Calculated properties

| compound | symmetry | system | method | remark | A_iso(⁶⁹Ga) [MHz] | ⁶⁹Ga anisotropic hyperfine parameter b (A∥ = a + 2b) [MHz] |
|---|---|---|---|---|---|---|
| wurtzite GaN | P6₃mc, #186 | pair made of gallium-site calcium and the nitrogen vacancy (Ca_Ga–V_N), charge +1, spin 1/2, about Cs symmetry, nucleus: Ga with 4 N at 1.93 to 2.03 Å, 6.27 Å from the atom with the most spin | PBEsol on HSE06 geometries | rough, as it's sensitive to the k-mesh; the isotropic part lacks core polarization | 18.8 | 1.04 |
| β-Ga₂O₃ | C2/m, #12 | gallium-site molybdenum (Mo_Ga), charge +1, spin 1, on the Ga site with 6 O at a mean 2.00 Å, about C1 symmetry, nucleus: Ga with 6 O at 1.92 to 2.08 Å, 3.09 Å from the atom with the most spin | r2SCAN on HSE06 geometries | the isotropic part lacks core polarization; in a test radical the isotropic part was over 25% off the all-electron value | 93.5 | 1.63 |